Crystal	System	Method	Remark	no. of free carriers per dopant (host conduction or valence band)	Calculated intrinsic band gap of the host material [eV]	Calculated lowest unoccupied minus highest occupied band energy in the doped supercell over the k-point set [eV]
3C-SiC (F-43m) with Sn on 3.7% of the C sites (1.8×10²¹ cm⁻³)	periodic array of neutral dopants, at the undoped r2SCAN lattice, no spin-orbit coupling	HSE06 on r²SCAN geometries	not checked against measurements	0.00	2.224	0.640